Calculated properties

We ran optB88-vdW//rev-vdW-DF2 on the reaction NiCp(NO)* → Ni(NO)* + (Cp)* on Al/Ni-terminated NiAl(110) precovered with 2.1 CH3CH(CH2)CH3 per nm² (A = 0.94 nm²) (remark: the same calculation in rev-vdW-DF2 missed its lab check on clean surfaces' barriers; a lower path may have been missed; DFT didn't follow the whole path) and found that its activation energy from the adsorbed reactant is 2.48 eV and its TS energy vs. gas-phase reactant is 0.02 eV.
When Sr on In's site in InAl7N8 [Cm] (an ordered alloy) is calculated with HSE06 (remark: a charge may not be stable; a further charge may be stable; not checked against measurements), the q_max (stable charge states) is 1 e.
We ran r2SCAN on an O atom (of a hydroxyl; neighbours Ga at 1.90 Å (which has 4 O), Zn at 1.97 Å (4 O); H at 1.032 Å; 1.03 Å from the defect) at interstitial H (charge +1; as a hydroxyl; nearest metals Ga at 2.3 Å, Zn at 2.3 Å, Ga at 2.7 Å, Ga at 3.0 Å and Ga at 3.6 Å) in amorphous Ga-Zn oxide (Ga:Zn = 5:1) (remark: such values missed their lab check; a learned potential made the glass) and found that its ¹⁷O NMR quadrupolar coupling parameter C_Q is 5.93 MHz and its quadrupolar asymmetry is 0.19.
When the reaction Si-O + H2S → Si-SH + H-O of one molecule with one Si-O bond in amorphous-phase Si2N2O (single typical site: bond length 1.64 Å, Si under attack with 1 O and 3 N neighbors, departing O with 2 Si neighbors and a bond angle of 133°) is calculated with r2SCAN on r2SCAN+rVV10 geometries (remark: not checked against measurements; a learned potential made the glass; other bonds change too), the energy of the molecular precursor state relative to the gas-phase molecule plus the empty glass is 2.06 eV.
When an ordered monolayer of the amine C8H19N (R-NH2 → RNH2*, R = octyl) on bare Ti(0001) is calculated with optB88-vdW on rev-vdW-DF2 geometries (remark: this kind of calculation missed its lab check; r2SCAN+rVV10's magnetism here may be an artefact; at one density or more, without spin, though the layer may be magnetic), the packing density with the lowest energy per molecule among 3.85, 4.49 and 5.39 is 3.85 molecules/nm².
We ran DD-r2SCAN on W on Al's site in wurtzite AlN [P63mc] (net spin 3 μB at charge 0 and 4 μB at charge -1) (remark: the spin is unsure; such values missed their lab check) and found that its vertical emission energy for radiative capture of an electron by the defect in charge state 0 is 0.85 eV, its Franck-Condon photoionization energy for electron release from charge -1 is 2.59 eV, its Eem^vert (h⁺ capture, initial q = -1) is 4.06 eV and its optical ionization energy (vertical) for hole detrapping from charge 0 is 5.80 eV.
When the point defect Ar_i in alpha-bismuth triselenide is calculated with r2SCAN+rVV10 with HSE06 band edges (remark: the carriers may be the host's own; a charge may not be stable; a lower state may be missing; a further charge may be stable; this method missed its lab check), the lower end of the stable charge-state range is 0.00 e.
We ran HISS on the C_O–La_Hf center in monoclinic hafnium dioxide [P21/c, no. 14] (O site with Hf coordination number 4 and average bond distance 2.20 Å, supercell moment 0 μB for charge -1, 1 μB for charge -2, metastable atomic arrangement for charge -2) (remark: a lower electronic state was found; from an extrapolated curve; such barriers missed their lab check, and real ones can be far lower) and found that its classical electron capture barrier at charge -1 from the configuration coordinate diagram is 0.12 eV and its Marcus barrier for electron capture in charge state -1 is 0.03 eV.
When the gas-phase reaction MgCp(OMe) → MgCp + OMe is calculated with a collision-limit estimate on r2SCAN-D4//PBE0-D3(BJ) (remark: not checked against measurements), the log10 of an upper bound on the high-pressure rate constant in s⁻¹ at 200 °C is -22.9, the log10 of an upper bound on the high-pressure rate constant in s⁻¹ at 300 °C is -15.7 and the log10 of an upper bound on the high-pressure rate constant in s⁻¹ at 400 °C is -10.7.
We ran TASK on a Ga vacancy near the interface of Al2SiO5 on GaN(0001) (3.5 Å into the GaN from interface 1, the Ga face, (0001), of GaN against Al2SiO5, at a site bonded to 4 N) (remark: one site in one model; the defect moves or rebonds away from this site; includes a wider rearrangement of the stack; not converged with the cell's size; an unsure charge correction; the same calculation in HSE06 missed its lab check) and found that its energy of the +4/+3 transition level relative to the valence-band edge of GaN is 0.26 eV.
We ran ωB97M-V//ωB97X-D3(BJ) on the gas-phase EI fragmentation e⁻ + AsCl2{N(SiMe3)2} → AsCl2⁺ + •N(SiMe3)2 + 2 e⁻ (hmds: bis(trimethylsilyl)amido) (remark: not checked against measurements) and found that its 0 K thermochemical threshold energy is 11.81 eV.
When the reaction CO* → C* + O* on Ir(111) precovered with 7.8 CO per nm² (1.03 nm² cell) is calculated with harmonic transition-state theory on rev-vdW-DF2 (remark: this method missed its lab check on clean surfaces' barriers; the layer rearranges into a higher form than its reference, and a lower one may exist), the log10(k1/s⁻¹), forward step, T = 200 °C is -22.2, the log10(k1/s⁻¹), forward step, T = 300 °C is -16.2, the log10(k1/s⁻¹), forward step, T = 400 °C is -11.9, the lg(k_rev/s⁻¹) at 300 °C, site-normalised, unit coverages is -3.2 and the base-10 logarithm of the reaction probability per incident gas molecule at 300 °C, if not blocked by the layer is -18.4.
When an In atom (bonded to 5 O; 3.55 Å from the defect) at an O vacancy holding one H (charge +1; as H on metal; the missing O was bonded to 2 In and 2 Zn; nearest metals Zn at 1.8 Å, In at 2.2 Å, In at 2.2 Å, Zn at 2.9 Å and Zn at 3.5 Å) in non-crystalline In–Ga–Zn oxide with [In]:[Ga]:[Zn] = 5:1:3 is calculated with r2SCAN (remark: such values missed their lab check, which had only other elements; a learned potential made the glass), the C_Q (e²qQ/h) of ¹¹⁵In is -158 MHz and the quadrupolar asymmetry is 0.79.
When a near-interface V_N in a pseudomorphic Al0.25Ga0.75N/GaN(0001) heterostructure (6.0 Å into the Al0.25Ga0.75N from interface 1, the Ga face, (0001), of GaN against Al0.25Ga0.75N, total charge +2, reaction: H in the N vacancy → the vacancy + H on a nearby anion) is calculated with r2SCAN + transition-state theory with a kT/h prefactor (remark: one path at one site in one model; not checked against measurements), the log10 kf (kf in s⁻¹, ZPE-corrected) at 125 °C is -14.5, the log10 kf (kf in s⁻¹, ZPE-corrected) at 400 °C is -3.1, the log10(k_rev/s⁻¹) with zero-point energy correction at 125 °C is 5.8 and the log10(k_rev/s⁻¹) with zero-point energy correction at 400 °C is 9.0.
We ran RPBE on r2SCAN geometries on La migration by the vacancy mechanism in Hf [P63/mmc] (on Hf's site, paired with a vacancy of Hf) (remark: the same calculation in r2SCAN missed its lab check on differences between solutes) and found that its activation energy of diffusion with equilibrium vacancies is 2.89 eV and its activation energy of diffusion at a fixed vacancy concentration is 0.64 eV.
When adsorbed SiH3CH3 splitting into adsorbed CH3 and adsorbed SiH3 on the Si-terminated (10-12) facet of NbSi2, precovered with 7.8 CH3O nm⁻² (A = 1.53 nm²) is calculated with optB88-vdW//rev-vdW-DF2 (remark: not checked against measurements; the surface itself rearranges; an adsorbed state may be short-lived; the layer rearranges into a higher form than its reference, and a lower one may exist), the ΔEr (each adsorbed species calculated separately) is 0.98 eV.
When the reaction SH* → S* + H* (decomposition of an adsorbed fragment; the group's H moves to a surface Si atom that is two bonds from its site) at the two atoms of one dimer (Si-SH and Si-H) on otherwise clean Si0.5Ge0.5(001)-2×1, strained to the lattice of Si (−2.0%) (2.36 nm² cell) is calculated with r2SCAN+rVV10 (remark: not checked against measurements; one random arrangement of the alloy; the reference surface relaxed to a lower form), the energy of reaction is 0.17 eV and the reaction energy for forming the product at the most favourable site found is -0.38 eV.
We ran r2SCAN+rVV10 on the reaction Ge-H* + SiH2(NEt2)2 → Ge-SiH2(NEt2)* + HNEt2 (ligand exchange on a hydrogen-ended surface) on H-saturated Ge(100)-(2×1) dimer surface, one H per dimer atom (surface supercell of 1.28 nm²) and found that its product-state bond length of the newly formed Si–Ge bond is 2.40 Å.
We ran rev-vdW-DF2 on the band of the O-H stretch of weakly hydrogen-bonded OH bonded to Hf and Si (one mode per cell) at the reacting site after the step O-HfCl3* + tBuOH → O-HfCl2(OtBu)* + HCl (earlier: HfCl4 binds at O-H and loses Cl as HCl) on α-cristobalite SiO2(101) slab bearing 4.9 single silanols (≡Si-OH) per square nanometer of surface (simulation cell of 1.6 nm²) (remark: the product may have lower forms) and found that its mean length of the bonds involved in the stretch is 0.985 Å.
We ran PBEsol on perovskite SrHfO3 with 1 In for Hf and 1 F for O in 8 formula units (lowest arrangement found, stress-free, space group P1, pseudocubic axes a ≤ b ≤ c) (remark: not checked against measurements) and found that its length of lattice vector a is 4.077 Å, its unit-cell edge length b is 4.077 Å, its c-axis lattice constant is 4.087 Å, its volume per formula unit is 67.93 Å^3, its average bond angle at the anions bridging octahedra is 155.5 deg and its maximum absolute deviation of the lattice angles α, β, γ from 90° is 0.5 deg.
We ran r2SCAN on ZrN [Fm-3m] (in compression along [110], other stresses relaxed) (remark: past the first instability in r2SCAN) and found that its lowest elastic wave modulus when strained 22% in compression is -16.0 GPa and its lowest elastic wave modulus when strained 30% in compression is -95.4 GPa.
We ran r2SCAN molecular dynamics on the recoil ejection of WF from the surface of (110) surface of tungsten, initially bare, with 4.7 fluorine atoms added per square nanometer (outward-normal kick to the whole WF group incl. shared ligands, 10 W-W, 1 W-F and 1 F-W bonds to the surface, W 1.52 Å below the highest atom, 0.85 nm² cell, 0 K) (remark: not checked against measurements) and found that its estimated final outward KE of escaped WF following a recoil of 11.75 eV is 0.20 eV, its estimated final outward KE of escaped WF following a recoil of 12.4 eV is 0.82 eV and its estimated final outward KE of escaped WF following a recoil of 14.09 eV is 2.51 eV.
We ran G0W0@ωB97X-D3(BJ)//ωB97X-D3(BJ) on gaseous Fe(CO)(NO)2 (name: carbonyldinitrosyliron) (remark: not checked against measurements; spin-contaminated) and found that its EB of occupied level 7 (numbered from the HOMO, degenerate levels grouped) is 10.5 eV, its EB of occupied level 8 (numbered from the HOMO, degenerate levels grouped) is 10.7 eV, its EB of occupied level 9 (numbered from the HOMO, degenerate levels grouped) is 11.2 eV, its EB of occupied level 10 (numbered from the HOMO, degenerate levels grouped) is 15.0 eV, its EB of occupied level 11 (numbered from the HOMO, degenerate levels grouped) is 15.0 eV and its EB of occupied level 12 (numbered from the HOMO, degenerate levels grouped) is 16.0 eV.
When Nb on W's site beside C on Se's site in free-standing monolayer 2H-WSe2 is calculated with r2SCAN+rVV10, the thermodynamically stable charge state with the Fermi level at mid-gap is -1 e.
When a surface Zr atom (bonded to 6 O, and to O of the adsorbate; 1.2 Å below the adsorbate-free surface's top heavy atom) beside intact adsorbed Hf(MeCp)2Me(OMe) on hydroxylated monoclinic ZrO2(-111) surface (4.5 bridging OH/nm²) (at a coverage of 0.75/nm²) is calculated with PBEsol ΔSCF on r2SCAN+rVV10 geometries (remark: its lab check passed, but had no case like this; its calibration, in a metal, may not carry over; less sure for a transition metal in a compound), the binding energy Eb of the zirconium 3d5/2 level with respect to the vacuum level of the surface without adsorbates (calibrated to one measured line) is 186.10 eV.
We ran DD-r2SCAN on the point defect Mn_B in boron nitride [F-43m, no. 216] (μ_tot(q = +1) = 3 μB, μ_tot(q = 0) = 4 μB, q = +1 in a metastable atomic configuration) (remark: such values missed their lab check) and found that its emission FWHM at 0 K for hole capture in charge state 0 is 0.53 eV.
When the P21/c monoclinic phase of Hf0.25Zr0.75O2 with Mg dopants at 3.12% of cation sites and charge-neutralizing O vacancies at 1.56% of sites (σ = 0, single SQS configuration, Zr24Hf7MgO63) is calculated with PBEsol (remark: not checked against measurements), the ΔE vs. Pca2_1 is -53.5 meV per formula unit.
We ran r2SCAN+rVV10 on Si(111) terminated with 1 ML H (one per top Si atom) and carrying an extra 3.5 H/nm² (cell area 1.15 nm²) (remark: a rebuilt layer, which a real surface needn't reach; this method missed its lab check on level shifts) and found that its vacuum potential energy step change from the unmodified surface, relative to the deep-slab potential is 0.00 eV.
We ran rev-vdW-DF2 on the reaction Ni(iPr-dad)2* → Ni(CH3CH(CH3)NCHCHNC(CH3)CH3)(iPr-dad)* + H* on Ni/Si-terminated NiSi(111) precovered with 0.6 iPr-dad per nm² (1.54 nm² cell, iPr-dad: 1,4-diisopropyl-1,4-diazabutadiene) (remark: this method missed its lab check on clean surfaces' barriers; the layer rearranges into a higher form than its reference, and a lower one may exist) and found that its activation energy from the adsorbed reactant is 0.93 eV.
When the In_Ga–v_Ga center in gallium(III) nitride (spin-polarized, total moment 3 μB at charge state 0 and 2 μB at charge state -1) is calculated with HISS + one-dimensional multiphonon theory with HSE06 coupling (remark: the spin is unsure; from an extrapolated curve; other routes probably dominate; such values missed their lab check badly, and real capture can be far faster), the direct multiphonon electron capture cross-section at room temperature, charge state 0 is 3.4e-24 cm² and the direct multiphonon hole capture cross-section at room temperature, charge state -1 is 4.7e-18 cm².
When the adsorbed product of the step CoCp2 → Co(C5H5)* + C5H5* on adsorbate-free Mo(110) (at a coverage of 0.89/nm²) is calculated with r2SCAN on r2SCAN+rVV10 geometries (remark: the product may have lower forms), the work function of the adsorbate-covered surface is 3.81 eV.
When the H3PO4-mediated splitting of the Y–O bond in the Y(OH)2(H2O)-OSi(OH)3 cluster model of yttrium silicate in aqueous media (3 added explicit waters, c(etchant) = 1 mol/L, via initial addition of the new group to the metal) is calculated with ωB97M-V/SMD//B3LYP-D4 (remark: this method missed its lab check; includes the metal's uptake of water; the metal may hold too few waters; forms with a further bridge, which can be much lower, were left out), the electronic energy of transition state 2, where the yttrium–oxygen bond forms, relative to infinitely separated reactants is -216.1 kJ mol⁻¹ and the second-intermediate electronic energy (bond not yet cleaved, incoming non-water group coordinated to the metal, zero at infinitely separated reactants) is -240.3 kJ mol⁻¹.